First-principles data

At the DFT (PBEsol) level, tetragonal HfZrGe2O8 (No. 119) (remark: without LO-TO splitting) shows a highest optical phonon frequency at Γ of 887 1/cm.

At the DFT (PBEsol) level, HfZrAu8 (P4/m) (remark: without LO-TO splitting) shows a highest optical phonon frequency at Γ of 182 1/cm.

At the DFT (PBEsol) level, orthorhombic HfPtSi (No. 44) (remark: without LO-TO splitting) shows a highest optical phonon frequency at Γ of 404 1/cm.

According to DFT (PBEsol), monoclinic Nb10CoRh (No. 12) (+3% (100) biaxial strain, out-of-plane dimension fixed) (remark: without LO-TO splitting) has a highest optical phonon frequency at Γ of 230 1/cm.

According to PET-OMat-S (machine-learned potential), ZrCu2Ni2Ga (Imm2) (-1% biaxial strain in the (001) plane) (remark: without LO-TO splitting) has a highest optical phonon frequency at Γ of 365 1/cm.

According to DFT (PBEsol), MgCd5Te6 (P3m1) (remark: without LO-TO splitting) has a highest optical phonon frequency at Γ of 260 1/cm.

According to PET-OMAD-S (machine-learned potential), cubic Mg2Sc6C (No. 225) (remark: without LO-TO splitting) has a highest optical phonon frequency at Γ of 479 1/cm.

At the HSE06 hybrid DFT level, MgZn2In2Se6 (P1) (+2% biaxial strain in the (100) plane, other dimensions held) (remark: without LO-TO splitting) shows a highest optical phonon frequency at Γ of 300 1/cm.

According to DFT (PBEsol), Cu2InAlSe4 (I-4) (-0.75% biaxial strain in the (001) plane) (remark: without LO-TO splitting) has a highest optical phonon frequency at Γ of 339 1/cm.

At the r2SCAN meta-GGA level, tetragonal GaAl4P2As3 (No. 119) (remark: without LO-TO splitting) shows a highest optical phonon frequency at Γ of 440 1/cm.

At the r2SCAN meta-GGA level, tetragonal CsNaOsO4 (No. 82) (biaxially strained by -0.5% in the (100) plane) (remark: without LO-TO splitting) shows a highest optical phonon frequency at Γ of 899 1/cm.

At the SevenNet-l3i5 (machine-learned potential) level, tetragonal AgMn2TlTe4 (No. 121) (remark: without LO-TO splitting) shows a highest optical phonon frequency at Γ of 177 1/cm.

According to DFT (PBEsol), WC-type molybdenum mononitride (No. 187) (+2.4% shear, axes [11-20] and [0001]) (remark: without LO-TO splitting) has a highest optical phonon frequency at Γ of 543 1/cm.

At the rVV10 level, monoclinic ZrVSe2Te2 (No. 10) (in the unit cell of ZrHfSe2Te2) (remark: without LO-TO splitting) shows a highest optical phonon frequency at Γ of 216 1/cm.

At the DFT (PBEsol) level, Sr2Al3Ge (Pmm2) (remark: without LO-TO splitting) shows a highest optical phonon frequency at Γ of 405 1/cm.

According to PET-OMAD-S (machine-learned potential), monoclinic Cu2InGaSe2Te2 (No. 5) (biaxially strained by -1.5% in the (001) plane) (remark: without LO-TO splitting) has a highest optical phonon frequency at Γ of 220 1/cm.